Computed values

When B2 ScAg (#221) is calculated with CHGNet 0.3.0 (machine-learned potential), the polycrystalline shear modulus in the Voigt-Reuss-Hill approximation is 5.51 GPa, the Hill Young's modulus EH is 16.05 GPa, the C11 is 65.44 GPa, the C12 is 62.46 GPa, the C44 is 12.12 GPa and the Poisson's ratio (Hill) is 0.458.

We ran rigid-ion Morse (force field) on orthorhombic ordered Ba0.5Sr0.5ZrO3 (#38) (remark: doubtful) and found that its polycrystalline shear modulus in the Voigt-Reuss-Hill approximation is 101.7 GPa, its Hill Young's modulus EH is 256.8 GPa, its Poisson's ratio (Hill) is 0.263, its longitudinal sound speed in the polycrystalline material is 7.427 km/s, its shear sound speed (polycrystalline) is 4.211 km/s and its Debye temperature derived from elastic moduli is 570.6 K.

When GaAlBi2 (P3m1) (on the lattice of GaAlSb2) is calculated with MACE-MPA-0 (machine-learned potential), the polycrystalline shear modulus in the Voigt-Reuss-Hill approximation is 12.91 GPa, the Hill Young's modulus EH is 36.64 GPa, the C11 is 91.86 GPa, the C12 is 68.32 GPa, the C13 is 62.48 GPa and the C33 is 110.4 GPa.

When TaNbRu2 (P4/mmm) is calculated with PET-MAD-S 1.6 (machine-learned potential) (remark: doubtful: it relaxed to a cell whose proportions differ from the given one's by over 8%), the polycrystalline shear modulus in the Voigt-Reuss-Hill approximation is 46.84 GPa, the Hill Young's modulus EH is 130.5 GPa, the C11 is 281.0 GPa, the C12 is 143.9 GPa, the C13 is 185.7 GPa and the C33 is 234.5 GPa.